(100)-oriented ordered Mg0.5Zn0.5O surface in Ama2, 11.5 Å film by rigid-ion Morse (force field) => surface energy 1.34 J m⁻²
(010)-oriented ZnSiPAs surface in Cc, 7.7 Å film by PBEsol => surface energy 0.85 J m⁻²
(001)-oriented rock-salt ScSe surface, 5.4 Å film by PET-OMat-S (machine-learned potential) => surface energy 0.23 J m⁻²
InGa2Al2Sb5 in R3m, (11-20) surface, 8.8 Å film by PBE (remark: doubtful: it includes the strain energy of another functional's geometry) => surface energy 0.42 J m⁻²
InBNSb in P3m1, (11-20) surface, 7.2 Å film by PET-OMAD-S (machine-learned potential) => surface energy 0.45 J m⁻²
(001)-oriented Sn2Ni3Cu2 surface in C2/m, 14.5 Å film by LDA (remark: doubtful: it includes the strain energy of another functional's geometry) => surface energy 1.61 J m⁻²
Li3Ag in Fm-3m, (110) surface, 11.3 Å film by AM05 => surface energy 0.73 J m⁻²
MnCoPdNi in Pmm2, (110) surface, 8.5 Å film by revPBE (remark: doubtful: it includes the strain energy of another functional's geometry) => surface energy 1.65 J m⁻²
(001)-oriented ordered Zr0.2Ti0.8N surface in Immm, 22.8 Å film by PBEsol => surface energy 2.92 J m⁻²
(001)-oriented monoclinic Ga2O3 surface, 11.3 Å film by r²SCAN+D3(BJ) (remark: doubtful: it includes the strain energy of another functional's geometry) => surface energy 1.51 J m⁻²
(110)-oriented chalcopyrite InCuS2 surface in I-42d, 9.9 Å film by PBEsol+U (remark: doubtful: it includes the strain energy of another functional's geometry) => surface energy 0.50 J m⁻²
(110)-oriented InScYN3 surface in I4mm, 4.7 Å film by PBE (remark: doubtful: it includes the strain energy of another functional's geometry) => surface energy 0.79 J m⁻²
(001)-oriented W2Ta surface in Fmmm, 20.2 Å film by LDA (remark: doubtful: it includes the strain energy of another functional's geometry) => surface energy 3.64 J m⁻²
(11-20)-oriented RuMo surface in P-6m2, 4.2 Å film by PET-OMAD-S (machine-learned potential) => surface energy 2.85 J m⁻²
(11-20)-oriented Ca2NF surface in R-3m, 7.1 Å film by PBEsol (remark: doubtful: it includes the strain energy of another functional's geometry) => surface energy 1.17 J m⁻²
CoWP in Pnma, (010) surface, 7.5 Å film by LDA (remark: doubtful: it includes the strain energy of another functional's geometry) => surface energy 2.98 J m⁻²
Cd3S2Te in P-3m1, (11-20) surface, 4.0 Å film by MACE-MPA-0 (machine-learned potential) => surface energy 0.06 J m⁻²
(10-10)-oriented wurtzite BN surface, 13.2 Å film by MS2 (remark: doubtful: it includes the strain energy of another functional's geometry) => surface energy 2.24 J m⁻²
GaAl4As3Sb2 in R3m, (11-20) surface, 8.3 Å film by rSCAN (remark: doubtful: it includes the strain energy of another functional's geometry) => surface energy 0.64 J m⁻²
NbSi2C3 in P3m1, (11-20) surface, 4.7 Å film by MACE-MPA-0 (machine-learned potential) => surface energy 2.01 J m⁻²
(010)-oriented SnHfO4 surface in Pnc2, 7.3 Å film by r2SCAN => surface energy 2.14 J m⁻²
(001)-oriented tetragonal BaO2 surface in I4/mmm, 10.3 Å film by PBEsol => surface energy 0.29 J m⁻²
(010)-oriented WTi surface in Cmmm, 11.3 Å film by PBEsol => surface energy 2.67 J m⁻²
(11-20)-oriented InCuSSe surface in P3m1, 4.0 Å film by MS2 (remark: doubtful: it includes the strain energy of another functional's geometry) => surface energy 0.27 J m⁻²
(001)-oriented bcc Fe surface, 18.4 Å film by LDA (remark: doubtful: it includes the strain energy of another functional's geometry) => surface energy 3.54 J m⁻²; vs expt.: Fe (bcc, Im-3m): mean surface energy = 2.1 J/m²
(100)-oriented monoclinic NbAlO4 surface, 5.8 Å film by PBEsol => surface energy 0.68 J m⁻²
(11-20)-oriented Ti2CN surface in R-3m, 6.0 Å film by WC (remark: doubtful: it includes the strain energy of another functional's geometry) => surface energy 3.60 J m⁻²
(110)-oriented GaLu2Mg surface in Fm-3m, 10.0 Å film by SevenNet-0 (machine-learned potential) => surface energy 0.70 J m⁻²
Ga2Al2P3As in Cm, (010) surface, 3.9 Å film by r2SCAN => surface energy 0.73 J m⁻²
(100)-oriented tetragonal LaC2 surface in I4/mmm, 9.7 Å film by PBEsol => surface energy 1.14 J m⁻²
(001)-oriented orthorhombic NiSi surface in Pnma, 5.5 Å film by vdW-DF-cx (remark: doubtful: it includes the strain energy of another functional's geometry) => surface energy 2.31 J m⁻²
(11-20)-oriented CuPt-type GaAs0.5Sb0.5 surface, 4.2 Å film by r2SCAN (remark: doubtful: it includes the strain energy of another functional's geometry) => surface energy 0.46 J m⁻²